Simulation summary

r2SCAN run on hexagonal CePdAs (101̄3) surface (space group P6₃/mmc, hexagonal) finished: specific surface energy = 1.15 J/m²
r²SCAN+rVV10 run on tetragonal B₂CS (space group P4̄m2, tetragonal) finished: atomic volume = 8.8 Å^3/atom
HSE06 run on monoclinic Pr₃Si₂S₈Cl (space group C2/c, monoclinic) (remark: 4f levels left out) finished: calculated band-gap energy = 3.76 eV
r²SCAN+rVV10 run on tetragonal AgCuAl₂Te₄ (space group I4̄, tetragonal) finished: atomic volume = 28.6 Å^3/atom
G0W0 with the Bethe-Salpeter equation (from r²SCAN) run on trigonal Ti₂SnO₆ (space group P3̄1m, trigonal) finished: lowest zero-momentum exciton energy EX (G0W0/BSE) = 3.68 eV, calculated electron–hole binding energy counted in the optical gap E_opt = 0.42 eV
r²SCAN+rVV10 run on monoclinic Sc₂Ti₂O₇ (131̄) surface (space group C2/m, monoclinic) finished: specific surface energy = 1.33 J/m²
a fit to the RPA's screening (on r²SCAN's bands) run on orthorhombic Ga₂GeO₅ (space group Pnnm, orthorhombic) finished: inverse range of the dielectric screening = 1.38 Å⁻¹
r2SCAN run on cubic Ti₄CN₃ (space group Pm3̄m, cubic), Ru as a dilute alloying solute finished: Ru solution enthalpy = 2.43 eV, enthalpy of dissolution per Ru atom at saturation = 2.43 eV, relaxation volume of the Ru solute = 0.3 Å3
the study of a defect in DD-RSH-CAM (with r²SCAN+rVV10's lattice and size correction) run on ε-InSe, Te_In finished: donor level below the CBM (DD-RSH-CAM) = 0.91 eV, EA − E_VBM of the defect (DD-RSH-CAM) = 0.55 eV, DD-RSH-CAM energy separation between the deepest defect level and the nearer of the VBM and CBM = 0.55 eV
r²SCAN+rVV10 run on orthorhombic BaMg₂S₃ (010) surface (space group Immm, orthorhombic) finished: specific surface energy = 0.60 J/m²
r2SCAN run on monoclinic InAsTe₃ (space group Cm, monoclinic) finished: magnetization M = 0.00 Bohr magnetons per atom
r2SCAN run on orthorhombic CaIr₂B₂ (space group Fddd, orthorhombic) finished: formation energy from the elements = -0.78 eV per atom
r2SCAN run on rhombohedral KTaWO₆ (space group R3m, rhombohedral) finished: atomic volume = 13.3 Å^3/atom
r2SCAN run on delafossite CuRhO₂ (space group R3̄m, rhombohedral) finished: G = 49 GPa, tensile modulus = 134 GPa
r²SCAN+rVV10 run on 1T-HfS₂ finished: magnetization M = 0.00 Bohr magnetons per atom
r2SCAN run on AlTi4N3 (space group P63/mmc) finished: electrical resistivity due to phonon scattering at room temperature in the direction of highest conductivity, calculated with r²SCAN = 43.94 μΩ cm, ratio of the largest to the smallest principal resistivity calculated with r2SCAN = 1.05, phonon-limited resistivity at 77 K from the Ziman formula (r2SCAN) = 2.60 μΩ cm, r2SCAN relative temperature coefficient of the electron-phonon resistivity, d(ln ρ)/dT, at room temperature = 0.464 % per K, Drude mean free time of electrons at room temperature from the r2SCAN functional = 39.3 fs, plasma energy ħω_p (r2SCAN) = 1.66 eV
r²SCAN+rVV10 run on half-Heusler ScPdBi (100) surface finished: specific surface energy = 1.30 J/m²
r2SCAN run on cubic Fe₇Rh (310) surface (space group Im3̄m, cubic) finished: specific surface energy = 2.49 J/m²
r²SCAN+rVV10 run on monoclinic Li₂Ga₇ (space group C2/m, monoclinic) (remark: with most of the surface rearranged) finished: elongation of the equilibrium crystal habit = 1.03, ECS flatness = 1.092, dominant facet family's share of the equilibrium crystal shape (ECS) area = 13 %, area-averaged γ of the equilibrium crystal shape (ECS) = 1.00 J/m², formation energy of a 5 nm nanoparticle = -0.074 eV per atom, Wulff shape sphericity Ψ = 0.96
HSE06 run on monoclinic Sr₃Al₂As₄ (space group C2/c, monoclinic) finished: calculated direct gap Eg^dir = 1.80 eV
r2SCAN run on orthorhombic Ti₃RhN (space group Cmcm, orthorhombic) finished: magnetization M = 0.00 Bohr magnetons per atom
r²SCAN+rVV10 run on tetragonal Sc₂Au₂Tl (space group P4/mbm, tetragonal) finished: atomic volume = 20.2 Å^3/atom
r2SCAN run on La3Ru2Sn3 (space group C2/m) finished: G = 34 GPa, tensile modulus = 87 GPa
a fit to the RPA's screening (on r²SCAN's bands) run on SrGa2S4 (space group Cccm) finished: inverse range of the dielectric screening = 1.25 Å⁻¹